Relaxed structures from a DFT study of interstitial O near the interface of SiO2 on the polar faces of GaN

They can include metastable forms and reference structures, such as a clean host or a free molecule. Learned potentials proposed many of the starting structures, and made any amorphous part.

A periodic cell (Ga79H6N75O74Si33, charge +1, net moment 1 μB), relaxed in r2SCAN:
267
Lattice="11.4786 0 0 -0.4415 11.4701 0 0.483 -0.349 25.1699" pbc="T T T"
N 2.301 8.854 0.433
N 8.457 7.207 0.517
N 4.594 11.12 0.6
N 9.382 4.188 0.701
N 6.25 4.888 0.743
N 3.222 5.74 0.716
N 0.116 6.486 0.716
N 5.41 8.02 0.684
N 1.888 0.467 0.847
N 1.011 3.475 0.85
N 10.709 9.568 0.826
N 7.721 10.363 0.849
N 10.316 1.192 0.906
N 7.197 1.931 0.894
N 4.111 2.73 0.965
Ga 10.253 7.741 1.249
Ga 4.071 9.355 1.209
Ga 3.719 0.889 1.338
Ga 8.015 5.437 1.263
Ga 1.88 7.07 1.256
Ga 7.197 8.556 1.321
Ga 1.029 10.094 1.311
Ga 6.756 0.12 1.379
Ga 8.978 2.436 1.428
Ga 2.764 4.003 1.432
Ga 11.123 4.745 1.357
Ga 4.999 6.211 1.362
Ga 0.565 1.709 1.495
Ga 5.882 3.192 1.517
Ga 9.456 10.894 1.491
N 1.9 7.053 3.245
N 10.254 7.781 3.245
N 4.092 9.323 3.218
N 6.754 0.125 3.346
N 3.681 0.894 3.326
N 11.149 4.727 3.323
N 8.064 5.5 3.256
N 4.991 6.262 3.308
N 7.193 8.54 3.279
N 1.023 10.073 3.28
N 0.586 1.682 3.422
N 8.955 2.44 3.385
N 5.875 3.194 3.435
N 2.771 3.983 3.371
N 9.422 10.847 3.42
Ga 3.22 5.781 3.932
Ga 0.123 6.529 3.891
Ga 8.511 7.265 3.929
Ga 5.416 8.057 3.91
Ga 2.35 8.82 3.924
Ga 10.746 9.543 3.944
Ga 1.917 0.379 3.952
Ga 10.289 1.172 4.013
Ga 7.196 1.903 4.002
Ga 4.091 2.68 3.986
Ga 1.004 3.478 3.989
Ga 9.375 4.241 3.953
Ga 6.32 5.002 3.967
Ga 7.638 10.319 3.963
Ga 4.545 11.083 3.951
N 1.903 0.378 5.915
N 7.188 1.913 5.947
N 4.094 2.689 5.944
N 1.008 3.462 5.936
N 9.374 4.239 5.914
N 6.314 5.004 5.92
N 3.238 5.776 5.886
N 0.134 6.525 5.873
N 8.517 7.276 5.903
N 5.433 8.056 5.889
N 2.355 8.829 5.899
N 10.755 9.556 5.91
N 7.641 10.323 5.927
N 4.548 11.091 5.926
N 10.29 1.159 5.967
Ga 3.655 0.893 6.548
Ga 0.597 1.658 6.536
Ga 8.951 2.446 6.539
Ga 5.875 3.217 6.538
Ga 2.781 4.002 6.516
Ga 11.147 4.74 6.499
Ga 4.999 6.278 6.55
Ga 1.909 7.039 6.5
Ga 10.281 7.787 6.536
Ga 9.419 10.817 6.538
Ga 6.759 0.128 6.557
Ga 8.062 5.508 6.582
Ga 7.196 8.545 6.554
Ga 4.119 9.311 6.564
Ga 1.024 10.083 6.572
N 1.927 7.041 8.443
N 6.765 0.133 8.523
N 3.641 0.904 8.515
N 0.608 1.653 8.511
N 8.945 2.439 8.483
N 5.873 3.227 8.492
N 2.766 4.021 8.465
N 11.141 4.716 8.459
N 5.016 6.277 8.518
N 10.284 7.783 8.507
N 7.21 8.548 8.526
N 9.44 10.803 8.5
N 8.05 5.502 8.559
N 4.134 9.312 8.551
N 1.028 10.1 8.57
Ga 10.285 1.155 9.036
Ga 4.083 2.726 9.04
Ga 1.006 3.46 9.003
Ga 0.17 6.5 9.022
Ga 7.178 1.938 9.121
Ga 9.381 4.212 9.123
Ga 3.247 5.79 9.146
Ga 2.344 8.793 9.138
Ga 7.67 10.331 9.143
Ga 4.545 11.132 9.121
Ga 1.909 0.409 9.245
Ga 6.278 4.983 9.225
Ga 8.522 7.28 9.191
Ga 5.475 8.029 9.194
Ga 10.757 9.538 9.19
N 10.24 1.125 10.925
N 4.075 2.75 10.927
N 0.23 6.465 10.91
N 1.309 3.568 10.986
N 7.156 1.932 11.078
N 9.34 4.188 11.079
N 3.317 5.848 11.07
N 2.383 8.781 11.097
N 7.708 10.341 11.097
N 4.521 11.156 11.109
N 8.522 7.269 11.176
N 5.508 8.072 11.225
N 10.802 9.482 11.248
N 6.224 4.957 11.254
N 1.931 0.42 11.35
Ga 4.137 9.344 11.481
Ga 6.788 0.143 11.697
Ga 8.938 2.382 11.674
Ga 5.79 3.106 11.736
Ga 10.351 7.627 11.685
Ga 9.469 10.828 11.665
Ga 3.771 1.069 11.777
Ga 3.002 4.106 11.794
Ga 10.931 4.944 11.752
Ga 7.998 5.462 11.774
Ga 1.928 6.979 11.801
Ga 7.274 8.61 11.897
Ga 1.122 9.992 11.928
Ga 0.332 1.269 11.962
Ga 4.974 6.322 11.975
O 0.463 3.243 12.067
O 10.578 6.156 13.136
O 4.886 2.046 13.21
O 10.875 0.208 13.274
H 2.814 3.995 13.293
H 1.707 6.871 13.305
O 6.63 -0.181 13.435
O 8.933 1.975 13.439
O 8.155 5.338 13.566
O 7.436 8.95 13.685
O 1.419 9.73 13.68
O 4.801 6.409 13.794
Si 9.754 0.915 14.324
Si 9.543 5.631 14.309
Si 7.032 10.344 14.426
Si 4.937 2.422 14.824
O 8.418 11.142 14.841
O 6.032 3.638 14.892
O 3.139 8.078 14.932
O 10.108 4.277 14.961
Si 2.345 9.487 14.968
O 3.489 10.654 14.962
Si 3.925 6.677 15.135
O 3.471 2.9 15.313
O 2.823 5.475 15.308
O 9.578 6.864 15.342
O 10.563 1.701 15.475
O 5.409 1.187 15.738
O 0.951 3.529 15.678
O 6.03 10.2 15.699
Si 10.864 3.234 15.945
Si 2.473 4.023 15.935
Si 4.688 11.071 15.985
O 7.353 5.826 16.056
Si 6.747 4.303 16.195
O 1.485 9.573 16.317
O 4.774 6.779 16.549
Si 8.466 6.957 16.501
O 7.873 3.278 16.722
O 8.115 8.529 16.704
O 10.445 9.869 16.86
O 5.588 4.434 17.323
O 10.318 3.374 17.477
O 2.609 4.105 17.517
Si 0.439 9.592 17.524
Si 8.972 9.658 17.517
O 4.195 10.805 17.496
O 8.059 10.979 17.701
Si 5.237 5.929 17.879
O 9.081 6.48 17.914
Si 8.792 3.202 18.07
O 0.477 8.16 18.3
O 0.85 10.794 18.548
O 6.568 6.423 18.709
O 8.562 1.817 18.848
Si 2.708 4.859 18.928
O 4.022 5.819 18.928
Si 4.84 -0.173 19.03
Si 7.971 0.323 19.018
O 9.345 9.207 19.032
O 8.319 4.359 19.11
Si 8.099 5.967 19.103
O 6.379 0.296 19.154
O 1.415 5.794 19.19
O 3.943 1.158 19.275
Si 0.956 7.295 19.59
O 2.86 3.652 19.968
O 3.996 10.047 20.003
Si 1.155 -0.143 20.084
O 2.24 8.038 20.228
O 1.612 1.394 20.309
Si 3.091 2.094 20.3
Si 9.395 10.109 20.388
O 8.105 11.078 20.361
O 8.562 6.616 20.497
O 10.656 11.108 20.518
O 11.202 7.135 20.65
Si 2.843 9.366 20.934
O 1.648 10.449 21.061
Si 9.749 7.365 21.314
O 9.447 8.948 21.496
O 3.946 2.188 21.666
O 5.348 0.037 22.321
O 3.236 8.919 22.454
Si 4.83 1.475 22.797
O 9.668 6.753 22.838
O 5.726 8.957 23.398
O 4.922 4.467 23.503
O 11.068 4.579 23.538
O 1.117 7.644 23.508
O 6.048 2.235 23.565
O 9.774 2.219 23.623
O 8.368 4.414 23.633
O 2.327 5.038 23.561
O 1.122 1.187 23.728
O 6.973 6.555 23.655
O 7.79 -0.25 23.803
O 4.275 6.909 23.799
O 8.31 8.629 23.846
Si 2.289 8.696 23.77
O 9.915 10.643 23.828
Ga 5.603 10.698 23.764
Ga 0.76 5.894 23.919
Si 8.527 7.043 23.947
O 1.645 10.196 23.873
O 3.703 1.029 23.95
Si 9.794 3.762 24.042
Ga 6.607 4.001 23.956
Ga 10.858 0.886 24.096
Si 3.777 5.38 24.085
Si 5.736 7.558 24.08
Si 8.446 10.165 24.245
Si 2.314 0.276 24.253
H 7.652 1.549 25.037
H 1.504 3.073 24.995
H 11.136 9.34 24.978
H 4.674 2.407 25.119

A periodic cell (Ga79H6N75O74Si33, charge +1, net moment 1 μB), relaxed in r2SCAN:
267
Lattice="11.4786 0 0 -0.4415 11.4701 0 0.483 -0.349 25.1699" pbc="T T T"
N 2.294 8.859 0.428
N 8.448 7.215 0.508
N 4.583 11.123 0.601
N 9.37 4.194 0.695
N 6.24 4.893 0.74
N 3.214 5.743 0.71
N 0.108 6.49 0.706
N 5.4 8.021 0.68
N 1.878 0.47 0.841
N 0.999 3.477 0.843
N 10.699 9.571 0.821
N 7.709 10.364 0.841
N 10.304 1.198 0.902
N 7.185 1.935 0.893
N 4.097 2.73 0.957
Ga 10.243 7.743 1.245
Ga 4.061 9.355 1.211
Ga 3.706 0.891 1.345
Ga 8.006 5.444 1.262
Ga 1.869 7.072 1.255
Ga 7.187 8.558 1.32
Ga 1.018 10.097 1.31
Ga 6.748 0.122 1.382
Ga 8.967 2.441 1.429
Ga 2.751 4.006 1.429
Ga 11.113 4.75 1.352
Ga 4.987 6.215 1.367
Ga 0.554 1.712 1.494
Ga 5.868 3.196 1.515
Ga 9.444 10.897 1.486
N 1.886 7.05 3.243
N 10.238 7.778 3.238
N 4.078 9.322 3.215
N 6.738 0.125 3.343
N 3.665 0.895 3.328
N 11.135 4.727 3.313
N 8.046 5.5 3.253
N 4.973 6.261 3.31
N 7.175 8.541 3.275
N 1.009 10.074 3.276
N 0.571 1.681 3.417
N 8.938 2.442 3.383
N 5.855 3.196 3.431
N 2.754 3.982 3.364
N 9.404 10.848 3.412
Ga 3.202 5.774 3.943
Ga 0.107 6.526 3.895
Ga 8.493 7.265 3.928
Ga 5.399 8.055 3.917
Ga 2.336 8.818 3.924
Ga 10.729 9.542 3.937
Ga 1.899 0.379 3.96
Ga 10.274 1.172 4.014
Ga 7.177 1.904 4.003
Ga 4.07 2.684 3.995
Ga 0.988 3.478 3.99
Ga 9.364 4.244 3.954
Ga 6.302 5.002 3.974
Ga 7.622 10.318 3.965
Ga 4.53 11.082 3.954
N 1.882 0.377 5.919
N 7.159 1.913 5.943
N 4.065 2.692 5.949
N 0.987 3.46 5.926
N 9.36 4.242 5.907
N 6.29 5.003 5.924
N 3.215 5.757 5.895
N 0.115 6.518 5.873
N 8.49 7.275 5.893
N 5.407 8.05 5.894
N 2.338 8.824 5.891
N 10.732 9.551 5.894
N 7.619 10.32 5.925
N 4.53 11.088 5.922
N 10.27 1.158 5.962
Ga 8.927 2.45 6.528
Ga 11.135 4.728 6.525
Ga 1.892 7.034 6.5
Ga 10.255 7.785 6.528
Ga 9.4 10.814 6.538
Ga 6.739 0.126 6.566
Ga 3.64 0.894 6.551
Ga 0.576 1.67 6.553
Ga 5.845 3.217 6.551
Ga 2.739 3.988 6.561
Ga 8.043 5.507 6.579
Ga 4.968 6.273 6.567
Ga 7.171 8.542 6.563
Ga 4.097 9.313 6.574
Ga 0.998 10.072 6.566
N 1.92 7.029 8.433
N 6.746 0.13 8.527
N 3.635 0.901 8.508
N 0.583 1.653 8.509
N 8.912 2.445 8.457
N 5.839 3.227 8.498
N 2.709 3.988 8.509
N 11.133 4.698 8.473
N 8.027 5.499 8.543
N 4.973 6.269 8.536
N 10.249 7.777 8.485
N 7.179 8.543 8.531
N 0.996 10.071 8.549
N 9.42 10.795 8.491
N 4.11 9.316 8.557
Ga 10.252 1.157 9.017
Ga 0.149 6.503 8.996
Ga 7.157 1.94 9.119
Ga 4.055 2.716 9.086
Ga 9.362 4.209 9.125
Ga 2.321 8.781 9.142
Ga 4.527 11.132 9.145
Ga 1.9 0.386 9.185
Ga 0.962 3.433 9.188
Ga 6.262 4.988 9.222
Ga 3.204 5.753 9.18
Ga 8.496 7.271 9.193
Ga 5.441 8.024 9.212
Ga 10.724 9.519 9.201
Ga 7.657 10.325 9.155
N 10.152 1.166 10.892
N 0.218 6.491 10.864
N 4.045 2.765 10.966
N 7.112 1.95 11.068
N 9.346 4.198 11.067
N 3.224 5.721 11.108
N 2.36 8.75 11.094
N 7.724 10.337 11.102
N 4.528 11.147 11.132
N 1.618 0.209 11.178
N 0.883 3.381 11.211
N 6.232 4.995 11.236
N 8.482 7.253 11.169
N 5.458 8.051 11.233
N 10.719 9.415 11.252
Ga 4.099 9.339 11.509
Ga 11.102 4.813 11.606
Ga 6.826 0.139 11.685
Ga 8.888 2.42 11.673
Ga 5.779 3.195 11.706
Ga 10.313 7.54 11.677
Ga 9.508 10.879 11.677
Ga 0.322 1.572 11.78
Ga 2.713 3.939 11.805
Ga 8.022 5.454 11.782
Ga 1.885 6.949 11.788
Ga 7.249 8.601 11.892
Ga 1.004 9.882 11.936
Ga 4.043 1.141 11.968
Ga 4.902 6.269 11.965
O 2.27 0.879 12.362
O 10.625 6.032 13.051
O 10.924 0.34 13.181
O 5.044 2.151 13.253
H 2.713 3.904 13.329
H 1.691 6.872 13.302
O 6.638 -0.16 13.429
O 8.927 2.022 13.442
O 8.189 5.305 13.572
O 7.406 8.947 13.678
O 1.444 9.695 13.666
O 4.822 6.36 13.787
Si 9.8 0.95 14.27
Si 9.609 5.583 14.261
Si 7.062 10.362 14.404
O 8.48 11.138 14.75
Si 5.025 2.485 14.874
O 6.107 3.694 14.939
O 3.209 8.093 14.887
Si 2.392 9.492 14.941
O 3.533 10.667 14.944
O 10.164 4.263 14.983
Si 3.956 6.675 15.12
O 3.553 2.949 15.34
O 2.82 5.505 15.305
O 9.646 6.848 15.272
O 10.582 1.694 15.47
O 5.455 1.21 15.75
O 1.008 3.497 15.692
O 6.084 10.24 15.702
Si 2.511 4.045 15.935
Si 10.917 3.213 15.953
Si 4.727 11.092 15.975
O 7.409 5.876 16.06
Si 6.828 4.353 16.227
O 1.556 9.556 16.308
O 4.806 6.778 16.535
Si 8.558 6.984 16.452
O 8.215 8.561 16.648
O 7.953 3.32 16.734
O 10.522 9.906 16.858
O 5.675 4.466 17.366
O 10.393 3.357 17.496
O 2.659 4.156 17.516
Si 0.511 9.606 17.513
Si 9.042 9.688 17.491
O 4.224 10.819 17.485
O 8.13 11.013 17.68
Si 5.298 5.966 17.88
O 9.154 6.518 17.882
Si 8.863 3.227 18.082
O 0.524 8.182 18.307
O 0.939 10.805 18.534
O 6.633 6.478 18.696
O 8.596 1.848 18.861
Si 2.771 4.903 18.927
O 4.083 5.864 18.934
Si 4.885 -0.153 19.013
Si 8.024 0.344 18.998
O 9.386 9.222 19.012
O 6.43 0.298 19.127
O 8.399 4.404 19.105
Si 8.167 6.013 19.072
O 1.476 5.828 19.211
O 4.002 1.187 19.266
Si 1.002 7.325 19.6
O 2.931 3.688 19.96
O 4.04 10.082 20.011
Si 1.205 -0.11 20.055
O 2.274 8.086 20.244
O 1.643 1.436 20.254
Si 3.126 2.123 20.269
O 8.152 11.095 20.344
Si 9.442 10.128 20.363
O 8.615 6.659 20.473
O 10.705 11.129 20.476
O 11.251 7.156 20.663
Si 2.878 9.413 20.941
O 1.699 10.515 21.065
Si 9.791 7.393 21.31
O 9.503 8.98 21.487
O 3.941 2.189 21.664
O 5.394 0.06 22.319
O 3.252 8.97 22.472
Si 4.818 1.48 22.791
O 9.681 6.773 22.833
O 5.724 8.962 23.399
O 4.92 4.469 23.495
O 11.065 4.581 23.532
O 1.136 7.638 23.486
O 9.763 2.225 23.618
O 6.025 2.256 23.564
O 8.368 4.424 23.619
O 2.323 5.03 23.556
O 6.973 6.56 23.648
O 1.117 1.197 23.726
O 7.78 -0.239 23.804
O 4.277 6.904 23.783
O 8.304 8.64 23.825
Si 2.284 8.707 23.768
Ga 5.596 10.697 23.785
O 9.907 10.654 23.825
O 3.703 0.995 23.93
Ga 0.758 5.896 23.91
Si 8.529 7.056 23.935
O 1.606 10.193 23.875
Si 9.79 3.767 24.037
Ga 6.612 4.035 23.959
Ga 10.851 0.896 24.094
Si 3.77 5.38 24.082
Si 5.733 7.559 24.076
Si 2.298 0.271 24.249
Si 8.439 10.174 24.238
H 7.647 1.55 25.036
H 1.491 3.074 24.989
H 11.128 9.345 24.974
H 4.66 2.406 25.112

A periodic cell (Ga79H6N75O74Si33, charge -1, net moment 1 μB), relaxed in r2SCAN:
267
Lattice="11.4786 0 0 -0.4415 11.4701 0 0.483 -0.349 25.1699" pbc="T T T"
N 2.278 8.845 0.425
N 8.433 7.198 0.505
N 4.566 11.106 0.597
N 9.352 4.177 0.69
N 6.224 4.873 0.739
N 3.198 5.727 0.704
N 0.091 6.475 0.701
N 5.387 8.002 0.678
N 1.857 0.454 0.836
N 0.98 3.461 0.837
N 10.679 9.555 0.817
N 7.689 10.347 0.835
N 10.283 1.184 0.901
N 7.168 1.917 0.893
N 4.082 2.714 0.957
Ga 4.047 9.338 1.215
Ga 3.688 0.875 1.348
Ga 7.987 5.427 1.27
Ga 1.853 7.054 1.26
Ga 10.226 7.726 1.253
Ga 7.17 8.541 1.328
Ga 0.999 10.081 1.313
Ga 6.729 0.106 1.389
Ga 8.945 2.426 1.438
Ga 2.734 3.989 1.428
Ga 11.094 4.733 1.355
Ga 4.971 6.194 1.371
Ga 0.534 1.697 1.497
Ga 5.85 3.177 1.524
Ga 9.423 10.881 1.489
N 1.865 7.025 3.237
N 10.215 7.755 3.234
N 4.06 9.301 3.208
N 6.717 0.105 3.342
N 3.644 0.874 3.32
N 11.111 4.707 3.307
N 8.024 5.479 3.253
N 4.954 6.239 3.308
N 7.156 8.521 3.276
N 0.987 10.051 3.269
N 0.547 1.662 3.411
N 8.914 2.423 3.385
N 5.833 3.175 3.433
N 2.733 3.961 3.355
N 9.379 10.829 3.406
Ga 0.085 6.502 3.905
Ga 8.471 7.243 3.941
Ga 5.379 8.033 3.928
Ga 2.318 8.794 3.922
Ga 10.703 9.52 3.938
Ga 1.877 0.358 3.962
Ga 10.251 1.152 4.021
Ga 7.152 1.884 4.019
Ga 4.047 2.662 4.004
Ga 0.967 3.46 3.994
Ga 9.342 4.224 3.967
Ga 6.281 4.978 3.988
Ga 3.183 5.748 3.951
Ga 7.598 10.3 3.979
Ga 4.508 11.062 3.961
N 1.855 0.35 5.905
N 4.037 2.666 5.943
N 0.963 3.438 5.916
N 9.336 4.219 5.912
N 6.267 4.973 5.929
N 3.195 5.726 5.891
N 0.088 6.489 5.871
N 8.465 7.249 5.898
N 5.388 8.025 5.894
N 2.322 8.791 5.872
N 10.698 9.521 5.88
N 7.591 10.299 5.93
N 4.506 11.063 5.913
N 10.241 1.134 5.958
N 7.131 1.888 5.951
Ga 8.899 2.426 6.542
Ga 11.116 4.695 6.547
Ga 1.872 7.003 6.501
Ga 10.233 7.756 6.541
Ga 0.974 10.035 6.547
Ga 9.375 10.788 6.546
Ga 6.705 0.1 6.59
Ga 3.613 0.865 6.562
Ga 0.553 1.648 6.552
Ga 5.81 3.189 6.576
Ga 2.712 3.957 6.578
Ga 8.016 5.479 6.602
Ga 4.947 6.245 6.581
Ga 7.149 8.519 6.581
Ga 4.076 9.29 6.583
N 1.894 6.991 8.417
N 6.704 0.104 8.544
N 3.588 0.866 8.492
N 0.553 1.636 8.489
N 8.884 2.422 8.464
N 5.793 3.193 8.515
N 2.675 3.958 8.511
N 11.11 4.66 8.486
N 4.955 6.244 8.535
N 10.222 7.746 8.49
N 7.159 8.524 8.541
N 4.091 9.294 8.55
N 0.965 10.009 8.487
N 9.394 10.771 8.494
N 7.996 5.472 8.559
Ga 10.25 1.142 8.995
Ga 0.129 6.468 9.004
Ga 7.124 1.917 9.14
Ga 3.996 2.673 9.124
Ga 9.338 4.188 9.146
Ga 2.297 8.745 9.122
Ga 1.83 0.325 9.181
Ga 0.941 3.39 9.245
Ga 3.18 5.723 9.187
Ga 8.47 7.247 9.211
Ga 5.416 8.001 9.223
Ga 10.714 9.494 9.201
Ga 7.626 10.313 9.182
Ga 4.468 11.121 9.19
Ga 6.224 4.95 9.255
N 10.002 1.104 10.859
N 0.197 6.461 10.866
N 3.946 2.701 10.997
N 1.795 0.224 11.062
N 7.095 1.936 11.072
N 9.321 4.192 11.085
N 3.207 5.72 11.091
N 2.348 8.716 11.056
N 7.693 10.35 11.125
N 8.47 7.242 11.187
N 5.449 8.036 11.241
N 4.443 11.151 11.183
N 0.855 3.346 11.251
N 6.193 4.937 11.257
N 10.743 9.414 11.255
Ga 4.073 9.323 11.496
Ga 11.094 4.779 11.623
Ga 6.721 0.153 11.71
Ga 8.857 2.428 11.703
Ga 5.681 3.1 11.739
Ga 10.32 7.533 11.671
Ga 9.526 10.849 11.685
Ga 7.981 5.432 11.796
Ga 1.879 6.937 11.78
Ga 1.083 9.967 11.847
Ga 2.698 3.923 11.882
Ga 7.235 8.6 11.903
Ga 3.55 1.037 11.952
Ga 4.873 6.236 11.959
Ga 0.879 1.514 12.179
O 10.946 0.39 13.132
O 10.634 6.019 13.064
O 2.352 1.614 13.234
O 5.094 2.176 13.263
H 1.674 6.936 13.292
H 2.704 4.282 13.362
O 6.692 -0.119 13.465
O 8.941 2.058 13.472
O 8.185 5.338 13.592
O 1.551 9.772 13.601
O 7.421 8.96 13.694
O 4.811 6.374 13.792
Si 9.838 0.981 14.251
Si 9.613 5.597 14.266
Si 7.109 10.388 14.409
O 8.553 11.142 14.736
Si 5.053 2.526 14.841
O 3.241 8.14 14.908
Si 2.44 9.549 14.91
O 6.154 3.731 14.959
O 10.148 4.285 15.023
O 3.598 10.693 14.97
Si 3.969 6.714 15.129
O 9.666 6.869 15.279
O 3.631 3.055 15.39
O 2.813 5.586 15.391
O 10.63 1.714 15.457
O 1.026 3.552 15.698
O 6.155 10.298 15.733
O 5.479 1.267 15.769
Si 2.537 4.087 15.944
Si 10.946 3.234 15.952
Si 4.786 11.148 15.976
O 7.443 5.892 16.102
Si 6.852 4.367 16.249
O 1.562 9.606 16.265
O 4.854 6.814 16.538
Si 8.59 7.004 16.463
O 8.246 8.583 16.669
O 7.973 3.332 16.772
O 10.547 9.94 16.876
O 5.707 4.491 17.398
O 10.426 3.354 17.506
O 2.644 4.16 17.542
Si 0.55 9.634 17.493
Si 9.07 9.712 17.506
O 4.289 10.855 17.496
O 8.166 11.041 17.709
Si 5.325 5.997 17.879
O 9.189 6.55 17.9
Si 8.899 3.247 18.099
O 0.562 8.205 18.289
O 0.986 10.819 18.533
O 6.657 6.505 18.716
O 8.634 1.874 18.9
Si 2.795 4.925 18.931
O 4.099 5.899 18.926
Si 4.927 -0.131 19.023
Si 8.061 0.37 19.028
O 9.414 9.241 19.027
O 8.445 4.432 19.123
Si 8.192 6.038 19.079
O 6.47 0.322 19.175
O 1.503 5.853 19.236
O 4.04 1.206 19.284
Si 1.023 7.353 19.594
Si 1.248 -0.083 20.047
O 2.98 3.72 19.98
O 4.072 10.091 20.009
O 1.673 1.469 20.237
O 2.283 8.127 20.242
Si 3.162 2.15 20.277
Si 9.484 10.147 20.376
O 8.198 11.118 20.37
O 8.63 6.69 20.483
O 10.751 11.143 20.474
O 11.265 7.181 20.653
Si 2.908 9.441 20.948
O 1.747 10.562 21.07
Si 9.812 7.412 21.318
O 9.543 9.001 21.502
O 3.958 2.201 21.68
O 5.341 0.03 22.331
O 3.254 8.966 22.475
Si 4.819 1.464 22.808
O 9.687 6.775 22.835
O 5.727 8.947 23.4
O 4.91 4.465 23.492
O 11.046 4.576 23.53
O 2.313 5.026 23.546
O 1.133 7.627 23.476
O 6.03 2.224 23.584
O 9.758 2.219 23.602
O 8.348 4.408 23.615
O 6.968 6.554 23.641
O 1.097 1.178 23.717
O 7.767 -0.255 23.793
O 4.262 6.9 23.784
O 8.306 8.629 23.815
Si 2.281 8.697 23.768
O 9.89 10.647 23.823
Ga 5.58 10.685 23.782
O 3.676 1.01 23.939
Ga 0.748 5.886 23.914
Si 8.522 7.045 23.934
O 1.601 10.183 23.865
Si 9.772 3.757 24.037
Ga 6.59 3.994 23.965
Ga 10.832 0.887 24.101
Si 3.762 5.371 24.078
Si 5.724 7.544 24.078
Si 2.284 0.263 24.247
Si 8.423 10.161 24.237
H 7.619 1.534 25.037
H 1.472 3.056 24.983
H 11.108 9.327 24.97
H 4.651 2.389 25.113
